First-principles data

r²SCAN+rVV10 predicts that an interstitial Cu atom in Cd₂GeTe₄ in P4̄2m has a binding energy Eb of one inserted Cu atom of -0.33 eV, a partial atomic volume of a single added Cu atom of 10.1 Å³ and a Cu-induced change in net cell magnetic moment (one atom added) of 0.00 μ_B. r²SCAN+rVV10 gives CsCuTeS₃ in P2₁3 an enthalpy of formation of -0.51 eV per atom. r2SCAN predicts that PaV₂₆ in Im3̄m has a V/N of 13.8 Å³/atom. r2SCAN gives Ti₃C₂O₂ in R3̄m a volumetric mass density of 4.27 g/cm^3, a formation energy with respect to competing phases of 141 meV atom⁻¹, an E_coh per atom of 6.87 eV per atom and a N(EF) of 0.11 per eV per atom.